Simulation summary

Q: What does PBEsol give for P diffusion along the Σ7 (321)[-111] symmetric tilt grain boundary in fcc Ir (remark: the same calculation in r2SCAN missed its lab check)?
A: The E_segr vs the solute in its ground-state site in bulk Ir (<0 = bound) is -1.94 eV.